Relaxed structures from a DFT study of Zn on B's site beside an adatom of H in free-standing monolayer h-BN

They can include metastable forms and reference structures, such as a clean host or a free molecule. Learned potentials proposed many of the starting structures, and made any amorphous part.

A slab (B80HN81Zn, charge +2), relaxed in r2SCAN+rVV10:
163
Lattice="22.4948 0 0 -11.2474 19.4811 0 0 0 16" pbc="T T F"
N -2.502 10.098 6.743
N -0.001 10.097 6.717
N 2.5 10.099 6.713
N 5.001 10.101 6.736
B -1.253 10.822 6.714
B 1.25 10.82 6.702
B 3.749 10.821 6.72
N -3.752 12.265 6.748
N -1.252 12.264 6.695
N 1.249 12.264 6.689
N 3.75 12.266 6.723
B -2.501 12.984 6.718
B -0.003 12.985 6.687
B 2.5 12.988 6.707
N -2.503 14.43 6.723
N -0.002 14.43 6.689
N 2.5 14.43 6.722
B -1.252 15.153 6.705
B 1.251 15.151 6.707
N -1.251 16.595 6.718
N 1.25 16.595 6.724
B -0.001 17.316 6.723
N 0.001 18.76 6.741
B 10 0.002 6.76
B 12.499 0 6.772
N 9.999 1.444 6.775
N 12.501 1.443 6.79
B 8.751 2.165 6.81
B 11.249 2.164 6.78
B 13.75 2.166 6.84
N 8.75 3.608 6.806
N 11.25 3.608 6.788
N 13.75 3.606 6.842
B 7.499 4.329 6.832
B 10 4.331 6.789
B 12.501 4.328 6.809
N 7.5 5.772 6.804
N 10 5.773 6.788
N 12.499 5.772 6.81
B 3.752 6.497 6.841
B 6.251 6.495 6.804
B 8.752 6.494 6.788
B 11.248 6.494 6.798
B 13.749 6.495 6.829
N -3.751 7.934 6.827
N -1.251 7.932 6.807
N 1.25 7.933 6.787
N 3.751 7.937 6.771
N 6.251 7.937 6.769
N 8.75 7.938 6.786
N 11.249 7.938 6.811
N 13.747 7.936 6.829
N 16.246 7.933 6.834
B -5.001 8.658 6.813
B -2.501 8.655 6.789
B -0.003 8.654 6.767
B 2.501 8.658 6.753
B 5.003 8.658 6.753
B 7.499 8.659 6.777
B 9.999 8.661 6.81
B 12.499 8.659 6.831
B 14.995 8.657 6.831
N -5.001 10.099 6.788
N 7.501 10.103 6.788
N 9.999 10.104 6.844
N 14.994 10.102 6.838
B -6.249 10.821 6.817
B -3.753 10.82 6.757
B 6.25 10.823 6.77
B 8.751 10.824 6.841
N -6.251 12.265 6.836
N 6.25 12.266 6.799
B -5.002 12.987 6.798
B 5 12.985 6.776
N -5.003 14.43 6.819
N 5 14.43 6.822
B -3.753 15.15 6.777
B 3.747 15.15 6.786
N -3.752 16.596 6.798
N 3.75 16.595 6.822
B -2.498 17.316 6.761
B 2.499 17.318 6.776
N -2.497 18.76 6.781
N 2.5 18.76 6.8
B 7.503 0 6.851
B 14.991 0 6.885
N 7.498 1.444 6.86
N 15.002 1.442 6.901
B 6.25 2.168 6.938
N 6.251 3.608 6.9
B 5.003 4.327 6.935
B 14.998 4.326 6.885
N 2.505 5.778 6.911
N 5.001 5.77 6.853
N 14.999 5.769 6.86
N 17.498 5.764 6.923
B -1.254 6.494 6.903
B 1.254 6.494 6.881
B 16.249 6.489 6.87
B 18.743 6.492 6.901
N 12.496 10.104 6.865
B 11.246 10.825 6.89
B 13.745 10.827 6.876
N 8.751 12.27 6.904
N 13.741 12.271 6.932
B 7.496 12.982 6.887
B 14.994 12.985 6.912
B -6.249 15.147 6.916
B 6.244 15.146 6.944
B -4.996 17.319 6.893
B 4.992 17.314 6.943
N -4.99 18.76 6.922
B 16.249 2.163 6.998
N 16.25 3.603 6.965
B 17.499 4.323 7.003
N -2.503 5.772 6.955
N 0 5.771 6.96
N 11.246 12.27 6.972
B 9.998 12.99 7.003
B 12.494 12.992 7.012
N -7.5 14.427 6.968
N 7.494 14.425 6.976
N -6.249 16.594 6.974
N 6.243 16.591 7.044
N 4.992 18.758 6.973
B 5.022 0.002 7.066
B 17.468 0.001 7.148
N 5.003 1.446 7.075
N 17.499 1.439 7.148
N 3.754 3.608 7.07
N 18.749 3.595 7.137
B -2.506 4.338 7.108
B -0.001 4.342 7.146
B 2.513 4.347 7.057
N 12.489 14.439 7.147
B -8.743 15.141 7.12
B 3.749 2.164 7.202
N -1.262 3.629 7.249
N 1.267 3.638 7.207
N 9.996 14.434 7.154
B 8.735 15.127 7.152
B -7.487 17.309 7.158
N -7.463 18.759 7.216
B 18.747 2.154 7.283
B 11.24 15.158 7.29
N -8.735 16.573 7.26
B 7.465 17.297 7.284
N 8.719 16.559 7.385
N 7.453 18.752 7.382
N 2.513 1.45 7.468
B 1.275 2.231 7.542
B -8.677 19.47 7.546
N 19.993 1.427 7.603
B -1.25 2.231 7.61
N 11.232 16.601 7.609
B -9.94 17.283 7.618
B 9.93 17.213 7.769
B 8.624 19.474 7.766
N 0.019 1.694 7.96
N -9.772 18.651 7.965
N 9.67 18.571 8.443
Zn 0.053 0.032 8.723
H 9.202 18.303 9.313

A slab (B80HN81Zn, charge +2), relaxed in r2SCAN+rVV10:
163
Lattice="22.4948 0 0 -11.2474 19.4811 0 0 0 16" pbc="T T F"
H -10.664 19.146 6.962
B 3.754 6.503 7.346
B 6.251 6.496 7.339
N 1.248 7.943 7.349
N 3.75 7.943 7.309
N 6.25 7.938 7.309
N 8.749 7.936 7.34
B 2.498 8.662 7.314
B 5 8.662 7.297
B 7.5 8.657 7.315
N -0.003 10.103 7.347
N 2.497 10.104 7.301
N 4.997 10.102 7.287
N 7.497 10.1 7.306
B 1.248 10.826 7.322
B 3.748 10.823 7.293
B 6.246 10.82 7.296
B 8.747 10.82 7.333
N 1.247 12.268 7.33
N 3.745 12.266 7.303
N 6.243 12.262 7.309
B 2.495 12.987 7.326
B 4.994 12.987 7.317
B 7.493 12.979 7.343
N 10.001 1.445 7.449
B 8.752 2.169 7.442
N 6.252 3.612 7.425
N 8.751 3.609 7.417
N 11.251 3.608 7.444
B 5.005 4.338 7.418
B 7.503 4.331 7.399
B 10 4.329 7.416
N 2.503 5.788 7.386
N 5.001 5.777 7.359
N 7.501 5.774 7.362
N 10 5.772 7.393
N 12.5 5.771 7.442
B 1.252 6.505 7.403
B 8.751 6.495 7.362
B 11.251 6.491 7.406
N -1.253 7.94 7.417
N 11.249 7.935 7.388
N 13.748 7.933 7.436
B -2.503 8.662 7.425
B -0.001 8.662 7.368
B 9.998 8.655 7.358
B 12.498 8.656 7.408
B 14.999 8.654 7.445
N -5 10.1 7.433
N -2.502 10.103 7.399
N 9.998 10.099 7.354
N 12.497 10.098 7.405
N 14.996 10.098 7.436
B -6.249 10.821 7.44
B -3.75 10.823 7.417
B -1.254 10.824 7.372
B 11.248 10.818 7.387
B 13.745 10.818 7.429
N -3.751 12.266 7.422
N -1.252 12.267 7.375
N 8.745 12.262 7.352
N 11.245 12.261 7.412
B -5.001 12.985 7.45
B -2.502 12.99 7.407
B -0.001 12.988 7.36
B 9.993 12.978 7.409
N -2.501 14.431 7.424
N -0.002 14.432 7.381
N 2.496 14.432 7.355
N 4.993 14.429 7.354
N 7.486 14.419 7.385
B 6.239 15.145 7.407
B -1.253 15.153 7.412
B 1.246 15.155 7.381
B 3.745 15.151 7.377
N -1.251 16.596 7.432
N 1.247 16.596 7.412
N 3.744 16.596 7.428
B 0 17.317 7.429
B 2.494 17.317 7.438
N 0.001 18.761 7.446
B 7.507 0.003 7.488
B 9.999 0.002 7.453
B 12.497 0.003 7.465
B 14.994 0 7.537
N 5 1.45 7.527
N 7.5 1.447 7.465
N 12.501 1.444 7.477
B 6.252 2.17 7.469
B 11.252 2.165 7.455
B 13.75 2.164 7.517
N 3.753 3.619 7.488
N 13.751 3.607 7.509
B 12.501 4.33 7.463
B 15.002 4.326 7.542
B 2.508 4.354 7.478
N -0.002 5.784 7.497
N 15 5.769 7.505
B -3.75 6.495 7.527
B -1.256 6.501 7.489
B 13.748 6.49 7.459
B 16.249 6.491 7.509
N -3.751 7.937 7.463
N 16.247 7.933 7.467
B 17.493 8.656 7.452
N -6.249 12.262 7.453
N 13.745 12.262 7.451
B 12.494 12.982 7.456
B 14.998 12.979 7.475
N -7.496 14.422 7.522
N -5 14.43 7.475
N 9.99 14.422 7.48
N 12.492 14.426 7.515
B -6.248 15.149 7.515
B 8.731 15.132 7.476
B -3.749 15.152 7.46
N -6.247 16.594 7.544
N -3.749 16.596 7.48
N 6.237 16.59 7.504
B -4.995 17.317 7.521
B -2.499 17.319 7.46
B 4.989 17.318 7.499
N -9.93 18.721 7.52
N -4.99 18.762 7.533
N -2.496 18.761 7.466
N 2.498 18.761 7.476
B 2.547 0.023 7.602
B 5.019 0.009 7.569
N 15.003 1.443 7.567
B 3.754 2.178 7.565
B 16.254 2.164 7.646
N 16.251 3.605 7.618
N 1.263 3.652 7.619
B 17.5 4.322 7.642
B 0.001 4.353 7.645
N -2.502 5.778 7.561
N 17.499 5.766 7.559
B 11.238 15.141 7.557
B 13.749 15.13 7.559
N -8.742 16.576 7.611
N 8.716 16.561 7.62
B -7.49 17.312 7.586
B 7.478 17.303 7.649
B 12.501 17.264 7.599
N -7.479 18.764 7.616
N 4.992 18.759 7.57
N 2.497 1.461 7.697
B -2.504 4.344 7.699
N 11.23 16.588 7.692
B 6.233 19.478 7.706
N 17.504 1.44 7.76
N -1.254 3.636 7.787
N 18.752 3.602 7.756
N 7.471 18.749 7.792
B 1.269 2.244 7.902
B 18.766 2.153 7.876
B 9.939 17.26 7.9
N 20.013 1.433 8.101
B -1.237 2.224 8.117
B 8.704 19.44 8.118
N 0.06 1.684 8.41
N 9.82 18.587 8.407
Zn -11.179 19.441 9.038

A slab (B80HN81Zn, charge +1, net moment 1 μB), relaxed in r2SCAN+rVV10:
163
Lattice="22.4948 0 0 -11.2474 19.4811 0 0 0 16" pbc="T T F"
H -10.664 19.144 6.966
N 3.749 7.941 7.237
N 6.25 7.937 7.229
B 5 8.661 7.215
B 7.501 8.657 7.242
N 2.497 10.104 7.23
N 4.998 10.102 7.2
N 7.499 10.099 7.234
B 3.748 10.823 7.212
B 6.247 10.82 7.217
N 3.746 12.267 7.226
N 6.245 12.263 7.238
B 4.995 12.987 7.248
N 5.001 5.776 7.298
N 7.501 5.773 7.302
B 3.753 6.502 7.289
B 6.252 6.495 7.271
B 8.752 6.494 7.307
N 1.248 7.941 7.312
N 8.75 7.935 7.279
B -0.002 8.661 7.345
B 2.498 8.662 7.253
B 9.999 8.655 7.315
N -0.003 10.103 7.313
N 9.998 10.098 7.315
B 1.248 10.825 7.267
B 8.748 10.819 7.282
N -1.252 12.267 7.349
N 1.247 12.268 7.271
N 8.746 12.262 7.311
B -0.001 12.988 7.317
B 2.496 12.988 7.26
B 7.493 12.979 7.295
N -0.002 14.432 7.338
N 2.497 14.432 7.297
N 4.994 14.43 7.301
B 1.247 15.154 7.335
B 3.746 15.152 7.328
B 10.001 0.002 7.436
N 7.501 1.446 7.441
N 10.001 1.445 7.431
B 6.253 2.171 7.44
B 8.753 2.168 7.416
B 11.253 2.165 7.44
N 6.251 3.611 7.382
N 8.751 3.609 7.38
N 11.252 3.608 7.424
B 5.005 4.337 7.374
B 7.504 4.331 7.351
B 10.002 4.329 7.383
N 2.503 5.786 7.352
N 10.001 5.771 7.352
N 12.501 5.77 7.434
B 1.25 6.503 7.381
B 11.252 6.491 7.38
N -1.252 7.94 7.418
N 11.25 7.934 7.361
N 13.749 7.933 7.44
B -2.503 8.661 7.432
B 12.499 8.654 7.397
N -4.999 10.099 7.443
N -2.501 10.102 7.398
N 12.498 10.097 7.396
N 14.997 10.097 7.443
B -3.75 10.822 7.421
B -1.253 10.824 7.352
B 11.248 10.817 7.368
B 13.746 10.817 7.43
B 16.246 10.819 7.448
N -3.75 12.266 7.423
N 11.246 12.261 7.401
B -2.501 12.988 7.393
B 9.994 12.978 7.39
N -2.501 14.431 7.407
N 7.488 14.42 7.355
B 6.241 15.146 7.374
B -1.251 15.153 7.383
N -1.25 16.596 7.406
N 1.248 16.597 7.377
N 3.746 16.596 7.396
B -2.497 17.319 7.442
B 0 17.318 7.403
B 2.496 17.318 7.409
N -2.496 18.761 7.448
N 0.002 18.761 7.429
B 7.508 0.004 7.47
B 12.498 0.002 7.452
B 14.995 0 7.534
N 5 1.45 7.507
N 12.502 1.444 7.469
B 3.754 2.179 7.547
B 13.752 2.164 7.519
N 3.753 3.618 7.459
N 13.752 3.606 7.515
B 12.502 4.329 7.456
B 2.509 4.353 7.459
N -0.001 5.784 7.499
N 15 5.769 7.526
B -1.255 6.502 7.5
B 13.749 6.49 7.465
B 16.249 6.49 7.535
N -3.75 7.937 7.481
N 16.248 7.932 7.486
B 14.998 8.653 7.455
B 17.494 8.656 7.469
N -6.248 12.262 7.463
N 13.745 12.262 7.456
B -4.999 12.985 7.457
B 12.494 12.979 7.457
B 14.998 12.977 7.486
N -7.496 14.421 7.536
N -4.999 14.429 7.481
N 9.99 14.421 7.473
N 12.492 14.425 7.522
B -6.246 15.147 7.525
B 8.731 15.131 7.467
B -3.748 15.151 7.454
N -6.247 16.594 7.548
N -3.748 16.596 7.471
N 6.238 16.59 7.488
B -4.993 17.317 7.516
B 4.99 17.318 7.482
N -9.929 18.719 7.522
N -4.99 18.762 7.52
N 2.5 18.761 7.461
B 2.549 0.024 7.601
B 5.02 0.009 7.557
N 15.004 1.443 7.576
N 16.251 3.605 7.647
N 1.264 3.651 7.622
B 15.002 4.326 7.562
N -2.502 5.778 7.588
N 17.499 5.766 7.593
B -3.75 6.496 7.554
B 11.237 15.14 7.56
B 13.75 15.129 7.571
N -8.742 16.575 7.622
N 8.717 16.56 7.626
B -7.489 17.311 7.59
B 12.501 17.262 7.606
N -7.478 18.764 7.614
N 4.993 18.759 7.569
N 2.497 1.461 7.691
B 16.254 2.163 7.667
B -2.504 4.344 7.731
B 17.501 4.323 7.676
B 0.001 4.355 7.657
N 11.23 16.588 7.698
B 7.477 17.302 7.653
B 6.234 19.478 7.719
N 17.505 1.44 7.783
N -1.253 3.637 7.816
N 18.753 3.601 7.791
N 7.472 18.747 7.81
B 1.271 2.245 7.907
B 18.765 2.153 7.904
B 9.938 17.257 7.913
N 20.015 1.431 8.129
B -1.235 2.225 8.143
B 8.702 19.437 8.143
N 0.066 1.686 8.428
N 9.818 18.58 8.433
Zn -11.173 19.438 9.034

A slab (B80HN81Zn, charge +1, net moment 1 μB), relaxed in r2SCAN+rVV10:
163
Lattice="22.4948 0 0 -11.2474 19.4811 0 0 0 16" pbc="T T F"
B 7.505 0.002 6.825
B 10 0.002 6.758
B 12.496 0.001 6.774
N 7.499 1.445 6.829
N 10 1.444 6.763
N 12.5 1.443 6.78
B 8.751 2.167 6.789
B 11.249 2.166 6.769
B 13.748 2.165 6.824
N 8.75 3.609 6.789
N 11.25 3.608 6.776
N 13.75 3.606 6.826
B 7.502 4.331 6.816
B 10.001 4.331 6.778
B 12.499 4.329 6.797
N 7.501 5.773 6.801
N 10 5.773 6.783
N 12.499 5.772 6.802
B 6.252 6.495 6.813
B 8.751 6.494 6.79
B 11.249 6.494 6.795
B 13.748 6.493 6.823
N 1.25 7.935 6.837
N 3.752 7.938 6.811
N 6.251 7.937 6.796
N 8.75 7.938 6.796
N 11.249 7.938 6.81
N 13.747 7.936 6.826
N 16.246 7.933 6.844
B -2.502 8.657 6.837
B -0.002 8.657 6.827
B 2.501 8.658 6.809
B 5.002 8.659 6.795
B 7.501 8.658 6.798
B 9.999 8.659 6.814
B 12.498 8.658 6.828
B 14.996 8.657 6.835
B 17.494 8.657 6.839
N -5.001 10.099 6.822
N -2.502 10.099 6.806
N -0.002 10.098 6.794
N 2.499 10.1 6.785
N 5 10.101 6.789
N 7.5 10.103 6.812
N 9.999 10.104 6.846
N 14.994 10.102 6.843
B -3.752 10.821 6.807
B -1.252 10.821 6.789
B 1.249 10.821 6.781
B 3.749 10.821 6.784
B 6.249 10.82 6.807
B 8.75 10.822 6.849
B 16.244 10.821 6.835
N -6.252 12.265 6.848
N -3.752 12.265 6.797
N -1.252 12.264 6.773
N 1.248 12.264 6.769
N 3.749 12.265 6.786
N 6.248 12.264 6.83
B -5.001 12.986 6.824
B -2.502 12.985 6.779
B -0.003 12.986 6.765
B 2.498 12.985 6.777
B 4.997 12.983 6.818
N -5.003 14.43 6.834
N -2.503 14.43 6.772
N -0.002 14.429 6.756
N 2.499 14.43 6.78
N 4.998 14.429 6.85
B 3.745 15.149 6.821
B -3.751 15.151 6.801
B -1.252 15.152 6.757
B 1.248 15.151 6.764
N -3.751 16.596 6.804
N -1.251 16.595 6.752
N 1.249 16.595 6.762
N 3.748 16.594 6.839
B -2.499 17.317 6.773
B -0.001 17.316 6.751
B 2.496 17.316 6.797
N -2.497 18.76 6.774
N 0.001 18.76 6.751
N 2.499 18.759 6.803
B 14.989 0.001 6.871
N 15.001 1.442 6.881
B 6.253 2.169 6.899
N 6.252 3.609 6.872
N 16.249 3.603 6.942
B 5.005 4.33 6.911
B 14.997 4.328 6.868
N 2.506 5.779 6.914
N 5.002 5.772 6.853
N 14.999 5.769 6.851
N 17.498 5.763 6.919
B -1.253 6.495 6.925
B 1.254 6.496 6.902
B 3.755 6.499 6.855
B 16.247 6.49 6.868
B 18.742 6.493 6.911
N -3.751 7.933 6.857
N -1.251 7.933 6.855
N 12.496 10.104 6.858
B 11.247 10.823 6.881
B 13.744 10.825 6.87
N 8.75 12.269 6.902
N 13.741 12.271 6.918
B 7.495 12.979 6.893
B 14.995 12.984 6.903
B -6.249 15.148 6.906
B 6.241 15.143 6.943
N -6.249 16.595 6.946
B -4.995 17.318 6.874
B 4.988 17.314 6.935
N -4.99 18.761 6.887
B 5.023 0.004 7.015
N 5.003 1.446 7.019
B 16.246 2.164 6.97
N 3.755 3.609 7.029
B 2.516 4.347 7.032
B 17.497 4.322 6.985
N -2.503 5.771 6.963
N 0 5.772 6.968
N 11.245 12.27 6.952
B 9.998 12.986 6.984
B 12.492 12.991 6.988
N -7.501 14.428 6.951
N 7.493 14.424 6.965
N 6.241 16.59 7.026
N 4.991 18.758 6.952
B 17.466 0 7.112
N 17.499 1.438 7.11
B 3.754 2.167 7.14
N 18.749 3.593 7.11
B 0.002 4.343 7.127
B 19.988 4.338 7.093
N 9.996 14.434 7.119
N 12.487 14.44 7.109
B 8.734 15.125 7.119
B 13.751 15.14 7.085
B -7.485 17.311 7.112
B 18.746 2.155 7.24
N -1.261 3.626 7.22
N 1.268 3.637 7.174
B 11.24 15.156 7.242
N -8.737 16.576 7.21
B 7.464 17.296 7.244
N -7.463 18.76 7.162
N 8.719 16.56 7.336
N 7.454 18.751 7.335
N 2.514 1.45 7.394
N 19.995 1.423 7.545
B 1.282 2.229 7.478
N 11.231 16.605 7.545
B -9.946 17.285 7.549
B -8.674 19.474 7.474
B -1.251 2.224 7.552
B 9.93 17.213 7.709
B 8.624 19.473 7.708
N 0.023 1.681 7.888
N -9.776 18.659 7.888
N 9.67 18.57 8.389
Zn 0.05 0.026 8.662
H 9.191 18.293 9.249

A slab (B80HN81Zn), relaxed in r2SCAN+rVV10:
163
Lattice="22.4948 0 0 -11.2474 19.4811 0 0 0 16" pbc="T T F"
H -10.684 19.154 6.973
B 3.751 6.503 7.33
B 6.251 6.496 7.34
N 1.246 7.944 7.332
N 3.749 7.943 7.291
N 6.25 7.938 7.306
B 2.496 8.662 7.296
B 4.999 8.661 7.286
B 7.5 8.657 7.321
N -0.005 10.105 7.34
N 2.495 10.105 7.283
N 4.996 10.102 7.273
N 7.498 10.099 7.309
B 1.245 10.826 7.309
B 3.746 10.825 7.276
B 6.246 10.821 7.288
B 8.747 10.819 7.347
N 1.244 12.269 7.318
N 3.744 12.267 7.285
N 6.243 12.262 7.296
B 2.494 12.99 7.31
B 4.994 12.987 7.3
B 7.491 12.98 7.338
N 2.493 14.432 7.341
N 4.991 14.429 7.338
N 6.252 3.612 7.441
N 8.752 3.609 7.441
B 5.002 4.336 7.425
B 7.502 4.331 7.416
B 10.003 4.329 7.446
N 2.502 5.788 7.368
N 5.001 5.777 7.353
N 7.501 5.773 7.373
N 10.002 5.771 7.421
B 1.246 6.502 7.389
B 8.752 6.493 7.381
B 11.252 6.49 7.443
N -1.254 7.942 7.42
N 8.75 7.935 7.357
N 11.25 7.933 7.425
B -2.503 8.659 7.442
B -0.005 8.662 7.36
B 10 8.655 7.385
N -2.503 10.103 7.418
N 9.998 10.098 7.381
B -1.254 10.825 7.378
B 11.247 10.818 7.427
N -1.255 12.268 7.384
N 8.745 12.261 7.362
B -2.503 12.989 7.432
B -0.005 12.99 7.359
B 9.993 12.981 7.436
N -0.005 14.433 7.382
N 7.485 14.419 7.378
B 6.239 15.15 7.397
B -1.253 15.154 7.428
B 1.245 15.154 7.377
B 3.743 15.154 7.364
N 1.246 16.597 7.414
N 3.743 16.595 7.424
B -0.001 17.319 7.444
B 2.496 17.318 7.441
B 7.504 0.004 7.524
B 10.001 0.002 7.482
B 12.5 0.001 7.49
N 7.5 1.446 7.496
N 10.001 1.445 7.479
N 12.503 1.443 7.513
B 6.251 2.171 7.495
B 8.752 2.167 7.471
B 11.254 2.165 7.49
N 3.753 3.619 7.496
N 11.253 3.607 7.481
B 12.505 4.326 7.51
B 2.504 4.353 7.474
N -0.003 5.787 7.491
N 12.502 5.769 7.49
B -1.254 6.5 7.496
B 13.753 6.488 7.514
N -3.75 7.936 7.495
N 13.75 7.932 7.49
N 16.249 7.931 7.521
B -4.999 8.655 7.498
B 12.5 8.653 7.455
B 14.999 8.652 7.501
N -5 10.099 7.48
N 12.498 10.097 7.454
N 14.997 10.097 7.495
B -3.752 10.822 7.452
B 13.747 10.817 7.486
B 16.246 10.818 7.496
N -6.25 12.262 7.514
N -3.752 12.267 7.461
N 11.245 12.261 7.454
N 13.745 12.262 7.513
B -5.001 12.986 7.503
B 12.493 12.981 7.51
B 14.996 12.979 7.54
N -5.001 14.431 7.529
N -2.503 14.432 7.452
N 9.989 14.421 7.507
B 8.729 15.135 7.484
B -3.751 15.153 7.502
N -3.751 16.597 7.523
N -1.252 16.597 7.452
N 6.234 16.589 7.499
B -2.499 17.319 7.492
B 4.991 17.317 7.502
N -9.931 18.72 7.494
N -2.497 18.762 7.499
N 0.001 18.761 7.469
N 2.5 18.76 7.492
B 2.538 0.03 7.615
B 5.014 0.01 7.604
B 14.998 -0.001 7.563
N 15.007 1.442 7.611
N 5 1.45 7.555
B 3.749 2.18 7.588
B 13.757 2.162 7.561
N 13.754 3.605 7.562
N 1.263 3.656 7.62
B 15.006 4.323 7.604
N -2.5 5.776 7.583
N 15.002 5.767 7.565
N 17.502 5.764 7.613
B -3.748 6.492 7.563
B 16.253 6.485 7.566
N -7.498 14.423 7.587
N 12.491 14.425 7.568
B -6.25 15.149 7.573
B 11.234 15.144 7.599
B 13.746 15.134 7.615
N -6.25 16.596 7.593
N 8.712 16.559 7.63
B -7.497 17.315 7.624
B -4.997 17.319 7.566
B 12.49 17.267 7.62
N -7.484 18.766 7.646
N -4.993 18.763 7.574
N 4.995 18.758 7.588
N 2.495 1.465 7.724
B 16.263 2.158 7.705
N 16.255 3.602 7.685
B -2.497 4.336 7.737
B 17.509 4.317 7.704
B -0.002 4.353 7.653
N -8.746 16.579 7.652
N 11.226 16.588 7.732
B 7.476 17.306 7.662
B 6.243 19.475 7.741
N 17.511 1.437 7.817
N -1.249 3.636 7.826
N 18.758 3.597 7.815
N 7.474 18.744 7.833
B 18.777 2.146 7.944
B 1.263 2.256 7.957
B 9.925 17.259 7.965
N 20.024 1.427 8.195
B -1.217 2.228 8.204
B 8.709 19.421 8.208
N 0.083 1.707 8.503
N 9.811 18.557 8.508
Zn -11.179 19.443 9.027

A slab (B80HN81Zn, charge +1, net moment 1 μB), relaxed in HSE06:
163
Lattice="22.4557 0 0 -11.2278 19.4472 0 0 0 16" pbc="T T F"
H -10.615 19.114 6.954
N 7.487 5.762 7.336
B 3.748 6.49 7.345
B 6.242 6.484 7.322
B 8.736 6.481 7.328
N 1.247 7.926 7.348
N 3.744 7.926 7.303
N 6.239 7.922 7.29
N 8.734 7.921 7.305
N 11.229 7.92 7.342
B 2.495 8.646 7.31
B 4.992 8.644 7.285
B 7.487 8.64 7.289
B 9.982 8.638 7.318
N -0.002 10.084 7.333
N 2.494 10.085 7.293
N 4.989 10.083 7.275
N 7.485 10.081 7.284
N 9.98 10.08 7.317
B 1.246 10.805 7.312
B 3.742 10.803 7.285
B 6.236 10.799 7.283
B 8.732 10.796 7.307
B 11.228 10.795 7.344
N 1.246 12.245 7.319
N 3.741 12.244 7.3
N 6.235 12.24 7.304
N 8.731 12.24 7.334
B -0.001 12.965 7.343
B 2.493 12.964 7.321
B 4.987 12.961 7.319
B 7.48 12.952 7.339
B 9.984 0.002 7.427
B 12.474 0.002 7.447
N 7.488 1.443 7.443
N 9.983 1.442 7.42
B 8.738 2.164 7.415
B 11.23 2.162 7.425
N 6.241 3.604 7.412
N 8.736 3.602 7.386
N 11.23 3.601 7.408
B 4.998 4.328 7.415
B 7.491 4.324 7.375
B 9.984 4.322 7.379
B 12.477 4.321 7.424
N 2.499 5.773 7.397
N 4.992 5.764 7.352
N 9.982 5.761 7.352
N 12.477 5.76 7.398
B 1.249 6.491 7.409
B 11.23 6.48 7.361
B 13.723 6.479 7.414
N -3.745 7.922 7.433
N -1.25 7.924 7.406
N 13.724 7.919 7.388
N 16.218 7.919 7.425
B -2.499 8.645 7.402
B -0.002 8.646 7.36
B 12.476 8.638 7.36
B 14.97 8.638 7.398
B 17.463 8.641 7.415
N -4.991 10.081 7.394
N -2.497 10.083 7.373
N 12.475 10.079 7.357
N 14.97 10.079 7.388
B -3.744 10.802 7.383
B -1.249 10.804 7.351
B 13.723 10.796 7.38
B 16.218 10.797 7.395
N -6.237 12.239 7.407
N -3.743 12.243 7.386
N -1.248 12.244 7.352
N 11.226 12.239 7.37
N 13.722 12.24 7.401
B -4.989 12.96 7.409
B -2.495 12.964 7.376
B 9.978 12.951 7.379
B 12.474 12.953 7.407
B 14.973 12.951 7.426
N -4.989 14.403 7.435
N -2.495 14.405 7.393
N 0 14.406 7.363
N 2.494 14.406 7.353
N 4.987 14.404 7.367
N 7.476 14.395 7.397
N 9.975 14.397 7.449
B -3.739 15.123 7.425
B -1.247 15.125 7.387
B 1.245 15.126 7.371
B 3.738 15.124 7.384
B 6.229 15.117 7.422
N -3.74 16.566 7.448
N -1.247 16.566 7.407
N 1.247 16.567 7.401
N 3.74 16.567 7.438
B -2.491 17.287 7.432
B 0 17.287 7.41
B 2.49 17.288 7.435
N -2.49 18.728 7.439
N 0.001 18.728 7.425
B 5.018 0.008 7.548
B 7.497 0.004 7.462
B 14.962 0.002 7.531
N 4.993 1.446 7.52
N 12.478 1.441 7.452
N 14.973 1.441 7.549
B 6.246 2.167 7.456
B 13.723 2.162 7.49
N 3.747 3.609 7.494
N 13.725 3.601 7.474
B 2.507 4.344 7.493
B 14.97 4.321 7.505
N -2.5 5.768 7.541
N -0.002 5.771 7.5
N 14.971 5.759 7.463
N 17.466 5.757 7.524
B -1.253 6.49 7.481
B 16.217 6.479 7.469
B 18.708 6.486 7.497
N -7.481 14.394 7.472
N 12.472 14.4 7.462
B -6.232 15.117 7.472
B 8.718 15.098 7.474
B 11.221 15.108 7.5
B 13.731 15.097 7.506
N -6.233 16.563 7.507
N 6.23 16.563 7.52
B -4.98 17.286 7.489
B 4.977 17.287 7.511
N -9.908 18.685 7.539
N -4.979 18.728 7.506
N 2.493 18.728 7.468
B 2.557 0.021 7.602
B 3.752 2.175 7.565
B 16.216 2.164 7.619
N 1.259 3.637 7.633
N 16.219 3.6 7.583
B 0 4.348 7.647
B 17.464 4.32 7.606
N -8.721 16.543 7.565
N 8.708 16.537 7.616
N 11.217 16.562 7.618
B 12.494 17.226 7.559
B -7.468 17.278 7.551
N -7.46 18.728 7.595
N 4.981 18.727 7.576
B 17.44 0.003 7.7
N 17.468 1.44 7.731
N 2.493 1.453 7.694
N 18.714 3.598 7.717
B -2.506 4.339 7.674
B 7.46 17.274 7.654
B 18.718 2.16 7.827
N -1.256 3.63 7.775
B 9.939 17.224 7.823
N 7.456 18.72 7.789
B 1.266 2.23 7.886
N 19.97 1.436 8.034
B -1.245 2.224 8.072
B 8.673 19.432 8.053
N 9.806 18.568 8.342
N 0.04 1.66 8.366
Zn -11.135 19.397 9.046
